DFT results

compound; symmetry; functional; average volume per atom [Å^3/atom]
Cd(OCN)2; P-3m1; rev-vdW-DF2; 15.0